First-principles data

- Br1 Cl3 Cs2 Pt1 (Amm2): DFT-r2SCAN energy of formation -1.55 eV per atom
- La2NiPt (Amm2): DFT-r2SCAN bulk modulus 74 GPa
- KCoF4 (Cmc21): DFT-r2SCAN largest atomic moment 2.98 μB, magnetisation 0.00 T, lead of parallel spins over the best other order -98 meV per magnetic atom
- Ba1 Eu2 O5 Ti1 (Immm): DFT-r2SCAN volume 14.8 Å³ per atom